We ran DD-PBE0 + transition-state theory with r2SCAN prefactors on oxygen vacancy in amorphous In–Ga–Sn–O (In:Ga:Sn = 4:1:1) (mean over sites) (remark: a learned potential made the glass; not checked against measurements; leaves out hops that are too fast for the theory, which lowers the mean) and found that its log10(rate/s⁻¹) at T = 100 °C, vacancy migration by the lowest-barrier single hop, charge +2 is 3.1, its log10(rate/s⁻¹) at T = 250 °C, vacancy migration by the lowest-barrier single hop, charge +2 is 6.0 and its log10(rate/s⁻¹) at T = 400 °C, vacancy migration by the lowest-barrier single hop, charge +2 is 7.5.
We ran HISS + transition-state theory with r2SCAN prefactors on the Cl-for-O substitution in amorphous In-Zn oxide with 1 In to every 3 Zn (mean over sites) (remark: a learned potential made the glass; not checked against measurements; a lower hop is often missed; one hop doesn't show how mobile it is) and found that its log10 of the lowest-barrier hop rate per second, charge +1, Cl moving to another site, at 100 °C is -14.6, its log10 of the lowest-barrier hop rate per second, charge +1, Cl moving to another site, at 250 °C is -6.7 and its log10 of the lowest-barrier hop rate per second, charge +1, Cl moving to another site, at 400 °C is -2.3.
When Cl_i in a-In-Zn-O (In:Zn = 1:1) (mean over sites) is calculated with HSE06 + transition-state theory with r2SCAN prefactors (remark: a learned potential made the glass; not checked against measurements; a lower hop is often missed; one hop doesn't show how mobile it is), the log10 of the lowest-barrier hop rate per second, charge -1, Cl moving to another site, at 100 °C is -4.2, the log10 of the lowest-barrier hop rate per second, charge -1, Cl moving to another site, at 250 °C is 0.7 and the log10 of the lowest-barrier hop rate per second, charge -1, Cl moving to another site, at 400 °C is 3.3.
When an O vacancy holding one H in amorphous Ga-Zn oxide (Ga:Zn = 1:5) (mean over sites) is calculated with HISS + transition-state theory with r2SCAN prefactors (remark: a learned potential made the glass; not checked against measurements), the log10 hopping rate [s⁻¹], metal-bound H to OH, lowest-E<sub>a</sub> hop, charge state +1, 100 °C is -7.7, the log10 hopping rate [s⁻¹], metal-bound H to OH, lowest-E<sub>a</sub> hop, charge state +1, 250 °C is -1.8 and the log10 hopping rate [s⁻¹], metal-bound H to OH, lowest-E<sub>a</sub> hop, charge state +1, 400 °C is 1.6.
We ran DD-PBE0 + transition-state theory with r2SCAN prefactors on oxygen vacancy in amorphous In–Si–Zn–O (In:Si:Zn = 3:1:2) (mean over sites) (remark: a learned potential made the glass; not checked against measurements; in r2SCAN it would probably ionise first at most sites; a larger cell would probably lower r2SCAN's barrier at most sites) and found that its log10(rate/s⁻¹) at T = 100 °C, vacancy migration by the lowest-barrier single hop, charge 0 is -9.5, its log10(rate/s⁻¹) at T = 250 °C, vacancy migration by the lowest-barrier single hop, charge 0 is -2.9 and its log10(rate/s⁻¹) at T = 400 °C, vacancy migration by the lowest-barrier single hop, charge 0 is 0.8.
We ran HISS + transition-state theory with r2SCAN prefactors on H_i in a-In-Sb-O (In:Sb = 5:1) (mean over sites) (remark: a learned potential made the glass; not checked against measurements; only 4 of 12 sites gave a value; a larger cell would probably lower r2SCAN's barrier at most sites) and found that its log10 hopping rate [s⁻¹], metal-bound H to OH, lowest-E<sub>a</sub> hop, charge state -1, 100 °C is 1.8, its log10 hopping rate [s⁻¹], metal-bound H to OH, lowest-E<sub>a</sub> hop, charge state -1, 250 °C is 5.0 and its log10 hopping rate [s⁻¹], metal-bound H to OH, lowest-E<sub>a</sub> hop, charge state -1, 400 °C is 6.9.
When O vacancy in amorphous In–Ga–O with a cation ratio In:Ga of 1:1 (mean over sites) is calculated with HSE06 + transition-state theory with r2SCAN prefactors (remark: a learned potential made the glass; not checked against measurements), the log10(rate/s⁻¹) at T = 100 °C, vacancy migration by the lowest-barrier single hop, charge +2 is 3.5.
We ran HSE06 (relaxed in HSE06) + transition-state theory with r2SCAN prefactors on interstitial H in amorphous In-Si oxide (In:Si = 14:1) (mean over sites) (remark: a learned potential made the glass; not checked against measurements) and found that its log10 proton-transfer rate constant (s⁻¹) at 100 °C, O–H···O → O···H–O, lowest-barrier hop, q = +1 is 5.9, its log10 proton-transfer rate constant (s⁻¹) at 250 °C, O–H···O → O···H–O, lowest-barrier hop, q = +1 is 7.9 and its log10 proton-transfer rate constant (s⁻¹) at 400 °C, O–H···O → O···H–O, lowest-barrier hop, q = +1 is 9.0.
When F_O in amorphous In-Ga-Zn-O (In:Ga:Zn = 1:1:2) (mean over sites) is calculated with HSE06 + transition-state theory with r2SCAN prefactors (remark: a learned potential made the glass; not checked against measurements; a lower hop is often missed; one hop doesn't show how mobile it is), the log10 of the lowest-barrier hop rate per second, charge +1, F moving to another site, at 100 °C is -9.0, the log10 of the lowest-barrier hop rate per second, charge +1, F moving to another site, at 250 °C is -2.6 and the log10 of the lowest-barrier hop rate per second, charge +1, F moving to another site, at 400 °C is 0.9.
When an O<sub>2</sub> molecule at an interstitial site in amorphous InGaZnO with an In:Ga:Zn ratio of 1:4:1 (mean over sites beside voids) is calculated with HSE06 (relaxed in HSE06) + transition-state theory with r2SCAN prefactors (remark: a learned potential made the glass; not checked against measurements; it may sooner change its charge at most sites; a lower hop is often missed; one hop doesn't show how mobile it is), the log10 of the hop frequency (s⁻¹) of O<sub>2</sub> over its lowest migration barrier at 100 °C, q = 0 is -18.2, the log10 of the hop frequency (s⁻¹) of O<sub>2</sub> over its lowest migration barrier at 250 °C, q = 0 is -9.4 and the log10 of the hop frequency (s⁻¹) of O<sub>2</sub> over its lowest migration barrier at 400 °C, q = 0 is -4.6.
When oxygen vacancy in amorphous In–Sn–Zn–O (In:Sn:Zn = 1:1:1) (mean over sites) is calculated with HISS + transition-state theory with r2SCAN prefactors (remark: a learned potential made the glass; not checked against measurements), the log10(rate/s⁻¹) at T = 100 °C, vacancy migration by the lowest-barrier single hop, charge +2 is 4.1, the log10(rate/s⁻¹) at T = 250 °C, vacancy migration by the lowest-barrier single hop, charge +2 is 6.6 and the log10(rate/s⁻¹) at T = 400 °C, vacancy migration by the lowest-barrier single hop, charge +2 is 8.1.
When interstitial N<sub>2</sub> in amorphous Ga-Zn-O (Ga:Zn = 5:1) (mean over sites beside voids) is calculated with r2SCAN + transition-state theory (remark: a learned potential made the glass; not checked against measurements; a lower hop is often missed; one hop doesn't show how mobile it is), the log10 of the hop frequency (s⁻¹) of N<sub>2</sub> over its lowest migration barrier at 100 °C, q = 0 is -11.9, the log10 of the hop frequency (s⁻¹) of N<sub>2</sub> over its lowest migration barrier at 250 °C, q = 0 is -4.9 and the log10 of the hop frequency (s⁻¹) of N<sub>2</sub> over its lowest migration barrier at 400 °C, q = 0 is -1.1.
When H_i in a-In-Hf-Zn-O (In:Hf:Zn = 3:1:2) (mean over sites) is calculated with DD-PBE0 + transition-state theory with r2SCAN prefactors (remark: a learned potential made the glass; not checked against measurements; in r2SCAN it would probably ionise first at some sites), the log10 hopping rate [s⁻¹], metal-bound H to OH, lowest-E<sub>a</sub> hop, charge state -1, 100 °C is -0.4, the log10 hopping rate [s⁻¹], metal-bound H to OH, lowest-E<sub>a</sub> hop, charge state -1, 250 °C is 3.4 and the log10 hopping rate [s⁻¹], metal-bound H to OH, lowest-E<sub>a</sub> hop, charge state -1, 400 °C is 5.6.
We ran HISS + transition-state theory with r2SCAN prefactors on a doubly H-occupied O vacancy in amorphous indium gallium zinc oxide (In:Ga:Zn = 1:1:4) (mean over sites) (remark: a learned potential made the glass; not checked against measurements) and found that its log10 of the per-second rate, lowest barrier, for 2 M–H → M–H + hydroxyl at charge 0 and 100 °C is -9.1, its log10 of the per-second rate, lowest barrier, for 2 M–H → M–H + hydroxyl at charge 0 and 250 °C is -2.8 and its log10 of the per-second rate, lowest barrier, for 2 M–H → M–H + hydroxyl at charge 0 and 400 °C is 0.7.
We ran HSE06 + transition-state theory with r2SCAN prefactors on F on O's site in amorphous In-Ga-Zn oxide (In:Ga:Zn = 1:3:2) (mean over sites) (remark: a learned potential made the glass; not checked against measurements; a lower hop is often missed; one hop doesn't show how mobile it is) and found that its log10 of the lowest-barrier hop rate per second, charge +1, F moving to another site, at 100 °C is -9.3, its log10 of the lowest-barrier hop rate per second, charge +1, F moving to another site, at 250 °C is -3.0 and its log10 of the lowest-barrier hop rate per second, charge +1, F moving to another site, at 400 °C is 0.5.
We ran HSE06 (relaxed in HSE06) + transition-state theory with r2SCAN prefactors on O_i in a-In-Zn-O (In:Zn = 1:2) (mean over sites) (remark: a learned potential made the glass; not checked against measurements; it may sooner change its charge at most sites; a lower hop is often missed) and found that its log10 Γ for the lowest-barrier hop of the O–O bond onto a different pair of O, Γ in s⁻¹, q = 0, 100 °C is -6.1, its log10 Γ for the lowest-barrier hop of the O–O bond onto a different pair of O, Γ in s⁻¹, q = 0, 250 °C is -0.5 and its log10 Γ for the lowest-barrier hop of the O–O bond onto a different pair of O, Γ in s⁻¹, q = 0, 400 °C is 2.6.
We ran HSE06 + transition-state theory with r2SCAN prefactors on interstitial O in amorphous In-Ga-Zn oxide (In:Ga:Zn = 3:2:1) (mean over sites) (remark: a learned potential made the glass; not checked against measurements; it may sooner change its charge at some sites; a lower hop is often missed) and found that its log10 of the excess O²⁻ hopping rate in s⁻¹ over the lowest barrier, charge state -2, at 100 °C is 2.1, its log10 of the excess O²⁻ hopping rate in s⁻¹ over the lowest barrier, charge state -2, at 250 °C is 5.2 and its log10 of the excess O²⁻ hopping rate in s⁻¹ over the lowest barrier, charge state -2, at 400 °C is 6.9.
We ran DD-PBE0 + transition-state theory with r2SCAN prefactors on O vacancy in amorphous Sn–Zn–O with a cation ratio Sn:Zn of 2:1 (mean over sites) (remark: a learned potential made the glass; not checked against measurements) and found that its log10(rate/s⁻¹) at T = 100 °C, vacancy migration by the lowest-barrier single hop, charge +2 is 3.9, its log10(rate/s⁻¹) at T = 250 °C, vacancy migration by the lowest-barrier single hop, charge +2 is 6.6 and its log10(rate/s⁻¹) at T = 400 °C, vacancy migration by the lowest-barrier single hop, charge +2 is 8.1.
When O vacancy in amorphous In–Zn–O with a cation ratio In:Zn of 5:1 (mean over sites) is calculated with HSE06 + transition-state theory with r2SCAN prefactors (remark: a learned potential made the glass; not checked against measurements; leaves out hops that are too fast for the theory, which lowers the mean), the log10(rate/s⁻¹) at T = 250 °C, vacancy migration by the lowest-barrier single hop, charge +2 is 7.4 and the log10(rate/s⁻¹) at T = 400 °C, vacancy migration by the lowest-barrier single hop, charge +2 is 8.7.
When an O vacancy holding one H in amorphous In-W oxide (In:W = 14:1) (mean over sites) is calculated with HSE06 + transition-state theory with r2SCAN prefactors (remark: a learned potential made the glass; not checked against measurements; only 4 of 12 sites gave a value; in r2SCAN it would probably ionise first at some sites), the log10 of the lowest-barrier hop's rate per second (charge +1, the O about the H rearrange, at 100 °C) is 6.7, the log10 of the lowest-barrier hop's rate per second (charge +1, the O about the H rearrange, at 250 °C) is 8.5 and the log10 of the lowest-barrier hop's rate per second (charge +1, the O about the H rearrange, at 400 °C) is 9.6.
When interstitial N<sub>2</sub> in amorphous Ga-Zn-O (Ga:Zn = 1:1) (mean over sites beside voids) is calculated with r2SCAN + transition-state theory (remark: a learned potential made the glass; not checked against measurements; a lower hop is often missed; one hop doesn't show how mobile it is), the log10 of the hop frequency (s⁻¹) of N<sub>2</sub> over its lowest migration barrier at 100 °C, q = 0 is -7.9, the log10 of the hop frequency (s⁻¹) of N<sub>2</sub> over its lowest migration barrier at 250 °C, q = 0 is -2.1 and the log10 of the hop frequency (s⁻¹) of N<sub>2</sub> over its lowest migration barrier at 400 °C, q = 0 is 1.1.
When interstitial H<sub>2</sub> in amorphous Ga-Zn-O (Ga:Zn = 2:1) (mean over sites beside voids) is calculated with HISS + transition-state theory with r2SCAN prefactors (remark: a learned potential made the glass; not checked against measurements), the log10 of the hop frequency (s⁻¹) of H<sub>2</sub> over its lowest migration barrier at 100 °C, q = 0 is 2.0, the log10 of the hop frequency (s⁻¹) of H<sub>2</sub> over its lowest migration barrier at 250 °C, q = 0 is 4.8 and the log10 of the hop frequency (s⁻¹) of H<sub>2</sub> over its lowest migration barrier at 400 °C, q = 0 is 6.4.
When an O vacancy in amorphous InGaZnO4 of low density (4.75 g/cm³) (mean over sites) is calculated with HISS + transition-state theory with r2SCAN prefactors (remark: a learned potential made the glass; not checked against measurements; in r2SCAN it would probably ionise first at most sites; a larger cell would probably lower r2SCAN's barrier at most sites), the log10(rate/s⁻¹) at T = 100 °C, vacancy migration by the lowest-barrier single hop, charge 0 is -10.3, the log10(rate/s⁻¹) at T = 250 °C, vacancy migration by the lowest-barrier single hop, charge 0 is -3.4 and the log10(rate/s⁻¹) at T = 400 °C, vacancy migration by the lowest-barrier single hop, charge 0 is 0.4.
When O_i in a-In-Ga-Zn-O (In:Ga:Zn = 3:1:2) (mean over sites) is calculated with HISS + transition-state theory with r2SCAN prefactors (remark: a learned potential made the glass; not checked against measurements; it may sooner change its charge at some sites; a lower hop is often missed; leaves out hops that are too fast for the theory, which lowers the mean), the log10 of the excess O²⁻ hopping rate in s⁻¹ over the lowest barrier, charge state -2, at 100 °C is 2.8, the log10 of the excess O²⁻ hopping rate in s⁻¹ over the lowest barrier, charge state -2, at 250 °C is 5.7 and the log10 of the excess O²⁻ hopping rate in s⁻¹ over the lowest barrier, charge state -2, at 400 °C is 7.3.